Computed values

At the PBEsol level, MgMnSeTe in Pm (+2% uniaxial strain along [001], other dimensions held) shows a mean distance to the nearest neighbour of 2.747 Å, a shortest distance from Te to its first shell of neighbours of 2.817 Å and a longest distance from Te to its first shell of neighbours of 2.986 Å.
According to PBEsol, ordered SnS$_{1.25}$Se$_{0.75}$ in Cm (+1.6% uniaxial strain along [100], other dimensions held) has a mean distance to the nearest neighbour of 2.614 Å, a shortest distance from Sn to its first shell of neighbours of 2.584 Å and a longest distance from Sn to its first shell of neighbours of 2.709 Å.
At the r2SCAN level, Zn3GaPAs2 in P-6m2 (on the lattice of Zn3InPAs2) shows a mean distance to the nearest neighbour of 2.489 Å and a mean distance from the Ga site to its 6 nearest neighbours of 2.915 Å.
According to PBE, ordered Ge$_{0.5}$Si$_{0.5}$O$_{2}$ in Cmmm (on the lattice of ZrSiO4) has a mean distance to the nearest neighbour of 1.921 Å and a mean distance from the Ge site to its 6 nearest neighbours of 2.015 Å.
At the PBE level, B$_{2}$NAs in R3m (on the lattice of B2NP) shows a mean distance to the nearest neighbour of 1.671 Å and a mean distance from the As site to its 4 nearest neighbours of 1.917 Å.
At the PBE+D3(BJ) level, NbPI in P-6m2 (on the lattice of NbPBr) shows a mean distance to the nearest neighbour of 2.634 Å and a mean distance from the I site to its 3 nearest neighbours of 2.774 Å.
According to PBEsol, NiCu$_{8}$Sb$_{3}$ in I-4m2 (+1% uniaxial strain along [001], other dimensions held) has a mean distance to the nearest neighbour of 2.687 Å, a shortest distance from Sb to its first shell of neighbours of 2.656 Å and a longest distance from Sb to its first shell of neighbours of 2.753 Å.
According to PBE, Ni2Cu3Al5 in P4/mmm (+3% shear strain between [001] and [100]) has a mean distance to the nearest neighbour of 2.512 Å, a shortest distance from Al to its first shell of neighbours of 2.480 Å and a longest distance from Al to its first shell of neighbours of 3.080 Å.
At the r2SCAN level, In3Al3AsSb5 in Pmm2 (+2% biaxial strain in the (001) plane, other dimensions held) shows a mean distance to the nearest neighbour of 2.717 Å, a shortest distance from Sb to its first shell of neighbours of 2.710 Å and a longest distance from Sb to its first shell of neighbours of 2.843 Å.
According to r2SCAN, ordered Hf$_{0.25}$Ti$_{0.75}$Si in Pm (+1.5% shear strain between [100] and [010]) has a mean distance to the nearest neighbour of 2.489 Å, a shortest distance from Hf to its first shell of neighbours of 2.636 Å and a longest distance from Hf to its first shell of neighbours of 2.867 Å.
At the PBE level, Cd$_{3}$Zn$_{3}$Se$_{2}$Te$_{4}$ in P3m1 (+3% uniaxial strain along [1-100], other dimensions held) shows a mean distance to the nearest neighbour of 2.662 Å, a shortest distance from Te to its first shell of neighbours of 2.674 Å and a longest distance from Te to its first shell of neighbours of 2.865 Å.
According to PBEsol, ordered Sn$_{0.25}$Si$_{0.75}$ in P-4m2 (+1.2% shear strain between [001] and [100]) has a mean distance to the nearest neighbour of 2.428 Å, a shortest distance from Si to its first shell of neighbours of 2.385 Å and a longest distance from Si to its first shell of neighbours of 2.560 Å.
At the PBEsol level, InAlS$_{3}$ in R3c (+2% biaxial strain in the (0001) plane, other dimensions held) shows a mean distance to the nearest neighbour of 2.459 Å, a shortest distance from S to its first shell of neighbours of 2.432 Å and a longest distance from S to its first shell of neighbours of 2.702 Å.
At the PBEsol level, Na$_{4}$H$_{3}$F in P4/mmm (+0.75% shear strain between [110] and [001]) shows a mean distance to the nearest neighbour of 2.349 Å, a shortest distance from H to its first shell of neighbours of 2.350 Å and a longest distance from H to its first shell of neighbours of 2.407 Å.
According to r2SCAN, a freestanding sheet of SnO (-1.2% biaxial strain in its plane) has a mean distance to the nearest neighbour of 2.209 Å, a height between the outermost atoms of 2.370 Å, a shortest distance from O to its first shell of neighbours of 2.209 Å and a longest distance from O to its first shell of neighbours of 2.209 Å.
At the PBE level, ordered In$_{0.75}$Al$_{0.25}$Sb$_{0.25}$As$_{0.75}$ in Pmm2 (on the lattice of In3AlSbP3) shows a mean distance to the nearest neighbour of 2.535 Å and a mean distance from the As site to its 4 nearest neighbours of 2.580 Å.